* vacuum-separated Hf₀.₅Zr₀.₅O₂ (1̄11) slab containing 6 cation layers and constructed from the monoclinic structure (space group P21/c), alternating Hf and Zr layers, bare, 2 In and 1 V_O per 44 Å² cell with In substituted for Hf, dopants in the outermost cation layer: one-shot HSE06 on r2SCAN+rVV10 orbitals and geometries (remark: the same calculation in r2SCAN+rVV10 missed its lab check) segregation energy per In atom from the film center, negative if favored -0.856 eV per In